Simulation summary

Compound & Case & Functional & Wiberg bond order from Ba to the ligand's OH & Wiberg bond order from Ba to water \\
\hline
aqueous species Ba(H3SiO4)(H2O)7⁺ & dodecahedral, singlet, ligand bound by 1 OH, protonated at O ×2 and coordinated O; ligand, in any protonation state: silicate & ωB97M-V/SMD//B3LYP-D4 with no outer waters & 0.03 & 0.04 \\